Bi4SbO4I [C2/m] by SevenNet-0 (machine-learned potential) (remark: without LO-TO splitting) => highest optical phonon frequency at Γ 360 cm^-1